Computed values

Crystal & Case & Theory & Result \\
\hline
tetragonal (P42/nmc) ZrO2 with Sc on 12.5% of the cation sites and compensating vacancies on 3.12% of the O sites & clamped to the polar phase's (111) plane at -2% biaxial strain, in its own lowest orientation, one quasi-random Zr28Sc4O62 cell & r²SCAN+rVV10 & mean Bader charge of Sc 2.12 e; mean Bader charge of Zr 2.69 e; mean Bader charge of O -1.35 e \\
antipolar orthorhombic (Pbca) Hf0.5Zr0.5O2 with Sc on 12.5% of the cation sites and compensating vacancies on 3.12% of the O sites & clamped to the polar phase's (001) plane at 0% biaxial strain, in its own lowest orientation, one quasi-random Hf14Zr14Sc4O62 cell & r²SCAN+rVV10 & mean Bader charge of Sc 2.12 e; mean Bader charge of Hf 2.72 e; mean Bader charge of Zr 2.68 e; mean Bader charge of O -1.36 e \\
polar o-Hf0.75Zr0.25O2 with 12.5% of the cations replaced by Sc and 3.12% of the O sites left vacant as compensation & fully relaxed, single Hf21Zr7Sc4O62 SQS & r²SCAN+rVV10 & mean Bader charge of Sc 2.12 e; mean Bader charge of Hf 2.72 e; mean Bader charge of Zr 2.69 e; mean Bader charge of O -1.36 e \\